First-principles data

Calculations on a neutral Co-on-Zn antisite defect (Co_Zn) in Co3Zn (No. 123) (32-atom simulation cell) with PBEsol yield a density of states within about 0.4 eV of the Fermi level of 1.089 states/eV per atom, a spin polarisation near the Fermi level of -60.05 %, a net spin moment of the cell of 37.25 μB and a largest spin moment on one atom of 1.675 μB.
Calculations on Sb at the Si position (Sb_Si) (site 5 of 5) in Nb3Si5C8 (No. 156) (doped with 6.67% antimony) with r2SCAN yield a density of states within about 0.4 eV of the Fermi level of 0.336 states/eV per atom.
Calculations on Zn at the Ga position (Zn_Ga) in La2Ga2Sn (No. 127) (1 out of 12) with r²SCAN+SOC yield a density of states within about 0.4 eV of the Fermi level of 0.556 states/eV per atom.
With r2SCAN, we obtain for a neutral Si vacancy in ScNb2Si2 (P4/mbm) (30-atom cell) a density of states within about 0.4 eV of the Fermi level of 0.632 states/eV per atom.